Computed values

When ruthenium thermal ALD on the Ru(101̄5) surface by alternating Ru(DMBD)(CO)₃ and N₂H₄ pulses (doses: 10 Pa for 2 s then 100 Pa for 10 s, with 5 s purges, dmbd: 2,3-dimethylbutadiene) is calculated with a mean-field microkinetic model on r²SCAN+rVV10//rev-vdW-DF2 (worse than guessing on published processes) (remark: this model missed its lab check; every site acts as a step edge in the model; the model has no sink for the precursor's carbon, so any that stays limits growth; no growth of Ru, with solid C favoured; that may be false, as this functional puts deposition too far uphill; not yet steady), the net per-cycle Ru growth at 100 °C is 0.00 atoms/nm² and the net per-cycle Ru growth at 200 °C is 0.00 atoms/nm².

When an AB-type thermal ALD cycle (A = [RuCl₂(CO)₃]2, B = SiH₂Cl₂) for RuSi on the Ru/Si termination of CsCl-type RuSi(110) (doses: 10 Pa for 2 s then 100 Pa for 10 s, with 5 s purges) is calculated with a mean-field microkinetic model on optB88-vdW//rev-vdW-DF2 (worse than guessing on published processes) (remark: this model missed its lab check; growth from the precursor alone may be false; the model has no sink for the precursor's carbon, so any that stays limits growth; some by-products' volatility is assumed; unlimited, CVD-like growth from an endless supply of gas, off the film's composition; the amount may depend on the film's assumed reach), the net per-cycle Ru growth at 400 °C is 66 atoms/nm² and the net per-cycle Si growth at 400 °C is 100 atoms/nm².